DFT results

Calculations on vanadium tantalum niobium carbide (V₂TaNb₂C₅) in C2/m, No. 12 with DFT-HSE06 yield a density of states within about 0.4 eV of the Fermi energy of 0.289 states/eV per atom. Calculations on the Hf(Ca) defect in calcium yttrium indium nitride (CaY₂InN) in P4/mmm, No. 123 (dopant: Hf, 16.7%) with AM05 yield a density of states within about 0.4 eV of the Fermi energy of 0.305 states/eV per atom. With DFT-HSE06, we obtain for Hf substituting for Y in Mg4LaY in F-43m (1 in 8) a density of states within about 0.4 eV of the Fermi energy of 0.812 states/eV per atom. Calculations on the neutral Ru(La) defect in La₂RuPd intermetallic in Fm3̄m, No. 225 (32 atoms per supercell) with DFT-PBEsol yield a density of states within about 0.4 eV of the Fermi energy of 0.701 states/eV per atom.